Q: What does DFT (r2SCAN) give for C21 Hf6 N6 Ta19 in P3̄1m?
A: The calculated electronic band gap is 0.00 eV.

Task: estimate the DFT (r2SCAN) result for N32 Si21 Sr7 in Cm.
Answer: bulk modulus B0 168 GPa